Simulation summary

[r2SCAN] LiPaIr [P4/nmm]: plasma frequency = 4.01 eV, r.m.s. Fermi speed = 5.01 ×10⁵ m/s, product of electrical resistivity ρ and carrier mean free path λ = 15.8 ×10⁻¹⁶ Ω m², smallest principal plasma frequency = 1.08 eV, maximum plasma frequency = 4.85 eV, resistivity × MFP along the best axis = 10.8 ×10⁻¹⁶ Ω m²
[r2SCAN] ScCu [No. 62]: incompressibility = 90 GPa
[r2SCAN] Ti5MnRu4 [No. 123]: NN Ti–Mn separation = 2.62 Å, NN Ti–Ru separation = 2.64 Å
[r2SCAN] Hf3Rh4Al [P4/mmm]: unscreened intraband plasma energy = 4.89 eV, unscreened plasma energy (minimum over polarisation directions) = 2.93 eV, first (lowest) plasmon energy = 13.15 eV, opaque-surface solar absorptance α_sol = 46 %, luminous transmittance of a 10 nm thick film = 42 %, hyperbolic bandwidth = 0.00 eV
[r2SCAN] Mn2Ni3Ir3 [No. 47]: hyperbolic bandwidth = 0.00 eV, mean interband ε″ (800–2500 nm) = 65
[r²SCAN+U] K2MnV4O12 [P21/c]: conduction-band effective mass = 4.90 m_0
[r2SCAN] WCrAsO [No. 129]: cell volume per atom = 17.4 Å³ per atom
[r²SCAN+U+rVV10] Ag2Mn3Br8 [R-3m]: average manganese spin moment with its induced spin polarisation included = 5 Bohr magnetons
[r²SCAN+U+rVV10] MnFeCl5 [No. 15]: Bader partial charge averaged over Mn sites = 1.49 e, Bader partial charge averaged over Fe sites = 1.61 e, Bader partial charge averaged over Cl sites = -0.62 e
[r2SCAN] NdZn5 [No. 191]: optical absorption per unit volume of a small spherical particle in water between 400 and 700 nm = 11 μm²/μm³, optical absorption per unit volume of a small spherical particle in water between 700 and 1350 nm = 5.4 μm²/μm³
[r2SCAN] Ta2Co3Au2 [No. 166]: Ta 5d PDOS at EF (states/eV/Ta atom) = 0.49, Co 3d PDOS at EF (states/eV/Co atom) = 0.45, Au 5d PDOS at EF (states/eV/Au atom) = 0.10
[r2SCAN] MnAu4 [No. 71]: mean Mn Bader volume = 11.0 Å^3, mean Au Bader volume = 18.8 Å^3